At the rVV10 level, Bi substituting for Te in MgTe (R-3m) (substitution level 1/14) shows a net spin moment of the cell of 1 μB and a largest spin moment on one atom of 0.250 μB.

At the r2SCAN+SOC level, ordered Ta₀.₄Nb₀.₆Ru (P2/m) shows a density of states within about 0.4 eV of the Fermi level of 0.558 states/eV per atom.

According to rVV10, Li₂RuBr₆ (P-31m) (remark: without LO-TO splitting) has a highest zone-center phonon frequency of 272 cm⁻¹.

At the r2SCAN+SOC level, neutral N at an interstitial site in RhCu₇ (Fm-3m) (32-site supercell) shows a density of states within about 0.4 eV of the Fermi level of 0.365 states/eV per atom.

According to PBEsol, the (010) surface of CaNiAl (Pbcm) (3.7 Å film) has a surface energy of 1.38 J/m².

According to HSE06, a neutral Ti-on-Sb antisite (next to 10 Ti) in Ti₁₀PtSb₅ (I422) (32 atoms per supercell, pure elements as reference) (remark: doubtful: it includes the strain energy of another functional's geometry) has a formation energy of 2.36 eV.

At the r2SCAN level, a (110)-oriented surface of TiGeO₄ (C2/m) (3.5-Å-thick slab) shows an electron affinity of 4.75 eV.

At the r2SCAN level, a (001)-oriented surface of Ag₈Zn₂Ga (C2/m) (12.2-Å-thick slab) shows a mean distance to the nearest neighbour of 2.730 Å, a distance between the film's outermost nuclei of 11.42 Å and a shortest distance between two atoms of 2.670 Å.

At the PBEsol level, a (110)-oriented surface of W₃GeSi₅ (I4mm) (6.8-Å-thick slab) shows a surface energy of 2.41 J/m².

At the r2SCAN level, P substituting for Te (site 3 of 3) in a sheet of Sb4STe5 (1 in 10) shows a work function of 5.07 eV.

At the PET-MAD-S 1.6 (machine-learned potential) level, Nb2TiMoC4 (I-4m2) shows an elastic constant C44 of 108.0 GPa, a Poisson's ratio (Hill average) of 0.263, a longitudinal speed of sound in a polycrystal of 8.002 km/s, a transverse speed of sound in a polycrystal of 4.541 km/s and an elastic Debye temperature of 680.9 K.

At the HISS level, Zr6AlGaP (P-6) shows a density of states within about 0.4 eV of the Fermi level of 0.516 states/eV per atom and an energy of mixing from Zr6Al2P and Zr6Ga2P in the P-62m structure of 1.780 meV/atom.

According to EAM (force field), ZrNi₅Pt₃ (Imm2) has a shear modulus (Hill average) of 52.20 GPa, a Young's modulus (Hill average) of 143.2 GPa, a highest zone-centre vibration of the computed cell of 248.6 cm⁻¹, an energy of mixing from ZrPt8 and ZrNi8 in the I4/mmm structure of -113.3 meV/atom, a Poisson's ratio (Hill average) of 0.371 and a longitudinal speed of sound in a polycrystal of 4.322 km/s.

At the EV93 level, the (10-10) surface of In2GaN3 (P-3m1) (11.1 Å film) shows a calculated band gap of 0.00 eV.

At the HSE06 level, Co substituting for Rh in TiRh₂Al₈ (Immm) (substitution level 1/6) shows a density of states within about 0.4 eV of the Fermi level of 0.263 states/eV per atom.

At the DD-RSH-CAM level, Pb substituting for Na in Na₂MgH₄Se₂O₁₀ (P-1) (substitution level 1/4) shows a calculated widest gap near the Fermi level of 5.270 eV, a calculated gap between filled and empty levels of 5.270 eV, a net spin moment of the cell of 1 μB and a largest spin moment on one atom of 0.544 μB.

At the PBEsol level, Al substituting for Ge (next to 5 Ge, 2 Mo and 3 Ti) in TiMo₂Ge₆ (C222) (substitution level 1/24) shows a substitution energy of -0.31 eV.

At the SCAN0 level, Bi2As2Se4TeS (P2/m) (remark: doubtful: it includes the strain energy of another functional's geometry) shows an energy of mixing from BiAsSe2Te and BiAsSe2S in the R-3m structure of -0.963 meV/atom.

According to HSE06, a (100)-oriented surface of EuCuOSe (P4/nmm) (5.9-Å-thick slab) has a density of states within about 0.2 eV of the Fermi level of 0.302 states/eV per atom, a spin polarisation near the Fermi level of 70.69 % and a largest spin moment on one atom of 6.128 μB.

At the r2SCAN level, Sr₂ZrTaO₆ (Fm-3m) shows a Poisson's ratio (Hill average) of 0.295, a longitudinal speed of sound in a polycrystal of 6.698 km/s, a transverse speed of sound in a polycrystal of 3.614 km/s and an elastic Debye temperature of 502.2 K.

According to PBEsol+DMFT, a neutral B-on-Fe antisite in FeB₂O₄ (C2/c) (28-site supercell) (remark: not the ground state) has a largest lasting moment of a d shell in the paramagnet of 3.885 μB and a largest instantaneous moment of a d shell of 3.901 μB.

According to r2SCAN+SOC, Ga substituting for Sn in A15 Mo₃Sn (substitution level 1/8) has a density of states within about 0.4 eV of the Fermi level of 0.540 states/eV per atom.

According to r2SCAN+rVV10, Cu₂CrSe₄ (P-42m) has a lattice constant a of 5.377 Å and a lattice constant c of 5.410 Å.

According to HSE06, the (11-20) surface of CsScMnBr6 (P312) (13.6 Å film) has a surface energy of 0.12 J/m².

According to BEEF-vdW, the (010) surface of V9Ir (C2/m) (8.4 Å film) has a work function of 4.85 eV.

At the r2SCAN level, a (110)-oriented surface of Ti₂W (I4/mmm) (13.5-Å-thick slab) shows a density of states within about 0.2 eV of the Fermi level of 1.464 states/eV per atom.

At the PBEsol level, a (110)-oriented surface of ordered W₀.₅Mo₀.₅Si (P4mm) (11.2-Å-thick slab) shows a surface energy of 2.50 J/m².

According to r2SCAN, a neutral Mg-on-Fe antisite in Mg₂FeGa₃ (P6₃/mmc) (36-site supercell) has a density of states within about 0.4 eV of the Fermi level of 0.353 states/eV per atom, a spin polarisation near the Fermi level of -30.89 %, a net spin moment of the cell of 9.914 μB and a largest spin moment on one atom of 2.355 μB.

According to r2SCAN+SOC, a (11-20)-oriented surface of SrMg₂Rh (R3m) (4.6-Å-thick slab) has a density of states within about 0.2 eV of the Fermi level of 0.492 states/eV per atom.

According to r2SCAN, the neutral Si self-interstitial in Sn₂Si₉C (P3m1) (36-site supercell) has a density of states within about 0.4 eV of the Fermi level of 0.102 states/eV per atom.

At the r2SCAN level, a (010)-oriented surface of GeSiCSn (Pmm2) (13.2-Å-thick slab) shows a surface energy of 1.15 J/m².

According to HSE06, a (010)-oriented surface of BaSr₂RhO₅ (Immm) (11.9-Å-thick slab) has a density of states within about 0.2 eV of the Fermi level of 0.059 states/eV per atom, a spin polarisation near the Fermi level of -100 % and a largest spin moment on one atom of 0.788 μB.